Simulation summary

We ran DFT-r2SCAN on monoclinic Al10Cu2FeLa2Mo (space group C2) (remark: doubtful: it includes the strain energy of another functional's geometry) and found that its energy of mixing from LaFeCuAl5 and LaMoCuAl5 in the Imm2 structure is -0.231 meV/atom.